Compound & Space group & Method & Remark & Net moment [μB/atom] \\
\hline
KUS₃ & I4/mcm & r²SCAN & - & 0.00 \\
ScTa₃O₆ & P6₃22 & r²SCAN & - & 0.00 \\
Sn₁₉Ge₄ & I4̄3m & r²SCAN & - & 0.00 \\
Pb₇Bi₄Se₁₃ & C2/m & r2SCAN+rVV10 & - & 0.00 \\
NiHf₃S₆ & R3̄ & r²SCAN & - & 0.00 \\
Cu₃NiO₄ & C2/m & r2SCAN+U & - & 0.00 \\
Ni₂GaO₄ & Pmma & r²SCAN & the magnetic order is undecided & 0.05 \\
GaSbS & Pnma & r2SCAN+rVV10 & - & 0.00 \\
ZnAlAsS & R3m & r²SCAN & - & 0.00 \\
Hg₂SnP₂Se & I4̄m2 & r²SCAN & - & 0.00 \\
Zr₃SnO₈ & I4̄2m & r²SCAN & - & 0.00 \\
NbVB₂ & Amm2 & r²SCAN & - & 0.00 \\